Simulation summary

Q: What does r2SCAN+rVV10 give for Al2Be3ZnAg2Te8 [P1, triclinic]?
A: The ΔH_f is -0.42 eV/atom.